First-principles data

FeMnCr (space group P3m1) by r2SCAN => ε1 at 633 nm 5.5, imaginary part of the relative permittivity at 633 nm 28
AlTiHf (space group P63/mmc) by r2SCAN => ε1 at 633 nm 3.6, imaginary part of the relative permittivity at 633 nm 21
LaRuAsO (space group P4/nmm) by r2SCAN => ε1 at 633 nm 13, imaginary part of the relative permittivity at 633 nm 22
Pt3Ni (space group Imm2) by r2SCAN => ε1 at 633 nm -16, imaginary part of the relative permittivity at 633 nm 22
Pt4MgCa2Sb3 (space group P-4m2) by r2SCAN => ε1 at 633 nm -3.2, imaginary part of the relative permittivity at 633 nm 9.9
Cr4TaSc (space group F-43m) by r2SCAN => ε1 at 633 nm -11, imaginary part of the relative permittivity at 633 nm 43
RhY4Se3 (space group Cmmm) by r2SCAN => ε1 at 633 nm 6.8, imaginary part of the relative permittivity at 633 nm 3.5
C12H16AuS8 (space group P1) by r²SCAN+rVV10 => ε1 at 633 nm 4.5, imaginary part of the relative permittivity at 633 nm 0.18
Au2SbF8 (space group C2/m) by r²SCAN+rVV10 => ε1 at 633 nm 2.0, imaginary part of the relative permittivity at 633 nm 0.37
Ba2Ni3As4 (space group Fmmm) by r2SCAN => ε1 at 633 nm 10, imaginary part of the relative permittivity at 633 nm 13
TmMgIn (space group P-62m) by r2SCAN => ε1 at 633 nm -5.3, imaginary part of the relative permittivity at 633 nm 29
C15 Laves phase Pt2Ba by r2SCAN => ε1 at 633 nm 4.4, imaginary part of the relative permittivity at 633 nm 28
Zn3AuCu2 (space group Cmmm) by r2SCAN => ε1 at 633 nm -12, imaginary part of the relative permittivity at 633 nm 9.3
CuPtNi (space group Imm2) by r2SCAN => ε1 at 633 nm -13, imaginary part of the relative permittivity at 633 nm 23
Zr6BP2 (space group P-62m) by r2SCAN => ε1 at 633 nm 0.97, imaginary part of the relative permittivity at 633 nm 28
YSc2Pt2In3 (space group Amm2) by r2SCAN => ε1 at 633 nm -6.0, imaginary part of the relative permittivity at 633 nm 20
BiRhSb (space group P21/c) by r2SCAN => ε1 at 633 nm 17, imaginary part of the relative permittivity at 633 nm 25
LaCu2Sb2O4Te2 (space group I4/mmm) by r²SCAN+rVV10 => ε1 at 633 nm 3.8, imaginary part of the relative permittivity at 633 nm 5.7
Cu4PdSr (space group F-43m) by r2SCAN => ε1 at 633 nm -8.8, imaginary part of the relative permittivity at 633 nm 13
AgY2La (space group P4/mmm) by r2SCAN => ε1 at 633 nm -5.6, imaginary part of the relative permittivity at 633 nm 17
quadruple perovskite TmCu3Mn4O12 (space group Im-3) by r²SCAN+U => ε1 at 633 nm 7.0, imaginary part of the relative permittivity at 633 nm 4.2
Ag5Zn3 (space group Cmmm) by r2SCAN => ε1 at 633 nm -15, imaginary part of the relative permittivity at 633 nm 5.5
ordered NiIn0.5Al0.5 (space group P63/mmc) by r2SCAN => ε1 at 633 nm 1.9, imaginary part of the relative permittivity at 633 nm 11
NiSrGe (space group Pnma) by r2SCAN => ε1 at 633 nm -1.4, imaginary part of the relative permittivity at 633 nm 11